Simulation summary

| formula | space group | functional | remark | highest optical phonon frequency at Γ [1/cm] |
|---|---|---|---|---|
| magnesium germanium phosphide | P$\bar{4}$m2, #115 | DFT-r2SCAN | without LO-TO splitting | 391 |
| Ba6Nd2Ti4O17 | P63/mmc | DFT-r2SCAN | has imaginary modes; without LO-TO splitting | 891 |
| Zn(IO3)2 | P21 | DFT-r2SCAN | without LO-TO splitting | 818 |
| Sr$_5$SnS$_6$ | C2/m, #12 | r2SCAN+rVV10 | without LO-TO splitting | 250 |